DFT results

(10-14)-oriented hexagonal Y2PtAs2 surface (P63/mmc, #194) by r²SCAN -> E_surf 1.05 J/m2
Na2Li4Co2O5 (Pmn21) by r2SCAN+U -> bulk modulus K 71 GPa
rhombohedral CsCN (R3m, #160) by AFQMC on cohesion (against r2SCAN) -> auxiliary-field quantum Monte Carlo correction to the cohesive energy 0.09 eV/atom
cubic HfMn (Pm-3m, #221) by r²SCAN -> max. atomic moment 3.29 μB, μ0M 0.78 T, magnitude of the spin polarisation of the Fermi-level density of states 59 %, energy gain of the FM state over the most stable alternative spin configuration 4 meV per magnetic atom
tetragonal CaLaCuFeO5 (P4mm, #99) by r2SCAN+U -> magnetization M 0.00 μB per atom
(190)-oriented orthorhombic Ti2NiB3 surface (Cmcm, #63), no spin by r²SCAN -> work function 4.44 eV
Mo2FeCoIrPt3 (P4mm) by r²SCAN -> bulk modulus K 250 GPa
BaY2TiO6 (Pnma) by r²SCAN -> E_f -3.56 eV/atom
monoclinic RuRe2O6 (P21/c, #14) by r²SCAN -> crystallographic density Dx 9.83 g/cm³, formation energy ΔEcp relative to the most competing phases 90 meV/atom, crystal binding energy relative to isolated atoms 5.75 eV/atom, density of states at the Fermi level 0.40 per eV per atom
monoclinic Bi2Sn2O5 (P21/c, #14) by r2SCAN+rVV10 -> E_f -1.50 eV/atom
monoclinic TiOs3O8 (P2, #3) by GGA-PBEsol -> magnetization M 0.00 μB per atom
monoclinic In2Se2S (Cc, #9) by an optimally tuned hybrid (PBE-based, with a spin-orbit correction) -> computed direct–fundamental bandgap difference (optimally tuned hybrid functional) 0.00 eV